Ba2 La1 O1 Ru1 S5 (space group I4mm)
functional: SevenNet-l3i5 (machine-learned potential)
remark: not the ground state; doubtful: the cell and its end members may not have kept one structure
E_mix (ref. Ba₂LaRuO₆ and Ba₂LaRuS₆, both Fm3̄m): 8.120 meV per atom